DFT results

monoclinic HfO₂ [#14], Ru interstitial defect (Ruᵢ), charge +3, spin 1/2, about Ci symmetry, nucleus: Ru with 6 O at 1.98 to 2.18 Å and 2 Hf at 2.58 Å, part of the defect and with the most spin
functional: HSE06
remark: transition-metal guests' couplings missed their lab check; the orbital term is left out, and may be large
principal value of A(¹⁰¹Ru) closest to zero: 43.7 MHz
¹⁰¹Ru HFC principal value A_i (middle in magnitude): 51.2 MHz
¹⁰¹Ru HFC principal value A_i (largest in magnitude): 154 MHz
core-polarization part of the isotropic ¹⁰¹Ru hyperfine coupling: 21.5 MHz

C [Fd-3m], interstitial H, in its lowest form at each charge
functional: r²SCAN
P_min (q = -1, E_F at VBM), lowest principal value of the elastic dipole tensor P_ij (P > 0 for expansion): 2.3 eV
intermediate principal double-force moment of the defect (elastic dipole, positive = expansive), charge -1, Fermi level at the top of the valence band: 2.3 eV
maximum eigenvalue of the elastic dipole tensor P_ij for q = -1 and E_F = E_VBM (positive = expansive): 41.6 eV

clean (0001) surface of ruthenium, bis(ethylcyclopentadienyl)ruthenium adsorbed on a full inhibitor layer of methanethiol (bound by MeSH → CH3S* + ½ H2; 6.3 per nm²), less one molecule per cell,, 1.57 nm² periodic slab, gas held at 10 Pa
functional: transition-state theory on optB88-vdW//r²SCAN+rVV10
remark: not checked against measurements; with estimated vibrations
log₁₀ of the equilibrium fractional surface coverage of the undissociated molecule at 250 °C, reactions excluded: -6.2

solid Ir(C7H5O2)(CO)2 (C7H5O2 has SMILES O=c1cccccc1[O-]), P21/c molecular solid, 4 f.u. in each primitive cell, hypothetical packing borrowed from the analogous rhodium compound
functional: rev-vdW-DF2
mean r(Ir–C): 1.844 Å
mean r(Ir–O): 2.046 Å
min. intermol. O-H dist.: 2.50 Å
smallest intermolecular C–C separation: 3.35 Å
min. intermol. C-H dist.: 2.83 Å
smallest intermolecular Ir–Ir separation: 3.47 Å

lone copper (Cu) atom on free-standing pristine monolayer 1H-MoS₂, lattice stretched 4% in both in-plane directions, adsorption minimum, periodically repeated 81-atom sheet
functional: r²SCAN+rVV10
remark: the spin state depends on the k-mesh
HOMO energy relative to the vacuum level on the atom's side: -4.88 eV
LUMO energy relative to the vacuum level on the atom's side: -4.77 eV

hydroxylated α-cristobalite SiO₂(101) (single silanols, 4.9 OH/nm²), C atom (in C2H2; bonded to H and C, and to O of the surface) of reacted C2H2 (turned into C2H3O (with OH from the slab, on Si)), θ = 0.61 nm⁻²
functional: r²SCAN on r²SCAN+rVV10 geometries
remark: other products may be lower
C Bader charge (ground state): 0.23 e
Bader charge of C with the core hole (hole charge included): -0.56 e
Bader electrons gained by the adsorbate upon core-hole creation (overestimates the charge transfer): 0.73

amorphous InGaO_x (In/Ga = 1/1), O atom (bonded to 2 In and 1 Ga at 1.84 to 2.13 Å), no defects, quench #1
functional: r²SCAN with semicore states
remark: such values missed their lab check; a learned potential made the glass
¹⁷O quadrupole coupling constant (C_Q): 5.58 MHz

SiO adsorbate on the silicon-terminated (112) face of tetragonal-phase WSi₂
functional: rev-vdW-DF2
minimum adsorbate–surface O–Si distance: 1.67 Å
minimum Si(ads)-Si(surf) bond distance: 2.62 Å
minimum adsorbate–surface Si–W distance: 3.13 Å
O-Si bond length of the adsorbed species: 1.74 Å

cubic GaAs, Cl substituting for As (ClAs), charge +1, spin 1/2, about C3v symmetry, nucleus: Ga with 4 As at 2.45 Å, 4.0 Å from the atom with the most spin, mean of 3 alike
functional: HSE06
remark: this charge is never the stable one; the isotropic part lacks core polarization
gallium-69 hyperfine parameter along the principal axis of weakest coupling: 160 MHz
⁶⁹Ga principal hyperfine coupling constant (second largest in magnitude): 163 MHz
principal value of A(⁶⁹Ga) with the greatest magnitude: 178 MHz

gas-phase dissociative ionization e⁻ + tBuSH → tBu + SH⁺ + 2 e⁻, parent molecule: tert-butanethiol
functional: CCSD(T)//ωB97X-D3(BJ)
remark: not checked against measurements
thermochemical threshold E_th(0 K): 13.42 eV

amorphous In-Ga-Zn oxide (In:Ga:Zn = 10:1:1), In atom (bonded to 6 O; to 7 O without the defect; 2.63 Å from the defect) at an O vacancy holding one H (charge +1; as H on metal; the missing O was bonded to 4 In; nearest metals In at 2.0 Å, In at 2.3 Å, In at 2.6 Å, In at 2.7 Å and Ga at 3.4 Å)
functional: HSE06 on r²SCAN geometries
remark: such values missed their lab check, which had only other elements; a learned potential made the glass
QCC C_Q for In-115: -162 MHz

a-InGaZnO (In:Ga:Zn = 4:2:3), O atom (bonded to 2 In and 1 Ga; 2.82 Å from the defect) at an O vacancy holding one H (charge +1; as H on metal; the missing O was bonded to 3 In; nearest metals In at 2.0 Å, In at 2.5 Å, Zn at 2.8 Å, In at 2.9 Å and In at 3.3 Å)
functional: r²SCAN
remark: not checked against measurements; a learned potential made the glass; without the cell's charged background, about 0.2 eV higher per unit of positive charge; with the core hole its sign may differ
initial-state O 1s core-level binding energy shift relative to the O average in the defect-free film: -0.19 eV
initial-state oxygen 1s core-electron binding energy minus that of the same atom without the defect: -0.17 eV